First-principles data

tetragonal BaAu₂O₂ (I4/mmm) / TASK / theoretical difference between the minimum direct gap and the fundamental gap with the TASK functional 0.27 eV
cubic La₃Ag₃Bi₄ (I4̄3d) / r2SCAN+rVV10 / theoretical energy gap 0.7 eV
cubic Ir₈Si₅ (Pm3̄m) / r²SCAN / net magnetization 0.0 Bohr magnetons per atom
orthorhombic CsPrGaPS₂ (Cmcm), (010)-oriented surface / r2SCAN+rVV10 (remark: 4f levels left out) / ionization potential (IP) 2.5 eV
orthorhombic KNi₂CoO₆ (Cmcm), temperature: 300 / r2SCAN+U / lattice thermal conductivity along the c axis at room temperature (BTE, r2SCAN+U) 2.01 W m-1 K-1
YMg5Zr4 (Cmmm), spin-orbit: if heavy / isotropic Eliashberg theory in r2SCAN / superconducting transition temperature from isotropic Eliashberg theory 1.7 K
rhombohedral SiBCP (R3m) / r2SCAN+rVV10 / heat of formation -0.3 eV/atom
orthorhombic LiInGaAsTe₂ (Imm2) / DD-r2SCANH with spin-orbit coupling / theoretical energy gap 1.3 eV
tetragonal PbCdTe₂ (P4̄2₁m), temperature: 300 / Boltzmann equation in PET-MAD, on a structure that the potential relaxed and DFT didn't / fractional contribution of the wave-like channel to κ_ph at room temperature from the BTE using a machine-learning potential (MLP) 18.47 % / relative contribution of four-phonon processes to the scattering of heat-carrying modes at room temperature, from the Boltzmann transport equation with a machine-learned potential 10.7 % / κ-weighted median phonon MFP (MLIP, BTE, 300 K) 16.7 nm / κ_L along a at room temperature (MLIP, BTE) 0.77 W m-1 K-1 / lattice thermal conductivity along the b axis at room temperature from the Boltzmann transport equation with a machine-learning potential 0.77 W m-1 K-1 / κ_L along c at room temperature (MLIP-BTE) 0.50 W m-1 K-1
La2Cu2In (P4/mbm) / r²SCAN / incompressibility 62 GPa
rhombohedral Pt₃TeSe₃ (R3m) / phonons alone in PBEsol, at 300 K, with spin-orbit coupling / phonon-limited electrical resistivity at room temperature including spin-orbit coupling 22.22 μΩ-cm / electron MFP at room temperature, SOC included 9.2 nm
Lu3Ga3Mo2O12 (Ia-3d) / r2SCAN+U / incompressibility 175 GPa